Compound; Space group; lab value; Theory; Formation energy from the elements [eV/atom]
monoclinic Bi₂TiO₅; No. 8; -; r²SCAN; -2.06
triclinic P₂O₃; No. 2; P4O6 (P21/m): formation enthalpy -1640.1 kJ/mol (derived using P4O10 formation enthalpy of -2983.1 kJ/mol); HSE06+D3; -1.68
orthorhombic TaVMo₄; No. 65; -; r²SCAN; -0.13
monoclinic Ca₂WO₅; No. 14; -; r²SCAN; -2.95
PtHg2Bi; Cmce; -; r²SCAN; 0.02
orthorhombic AlNbMoO₆; No. 65; -; r2SCAN+rVV10; -2.75
ilmenite-type CuVO₃; No. 148; -; r2SCAN+rVV10; -1.97
trigonal Cs₂Ga₂O(BO₃)₂; No. 163; -; r²SCAN; -2.29
triclinic Ir₂₄Ge₂O₃; No. 2; -; r²SCAN; -0.19
orthorhombic SrCaFeAlO₅; No. 19; -; r²SCAN; -2.84
monoclinic LaSCl; No. 14; -; r2SCAN+rVV10; -2.68
tetragonal WPd₃; No. 139; -; r²SCAN; 0.01
cubic Ag₂Ru₂O₇; No. 227; -; r2SCANh; -0.69
orthorhombic Cs₆C₃₂Te₉; No. 25; -; r2SCAN+rVV10; -0.25
rhombohedral Ag₃In₄O₈; No. 166; -; HSEsol; -1.04
orthorhombic AcPbGe; No. 63; -; r²SCAN; -0.64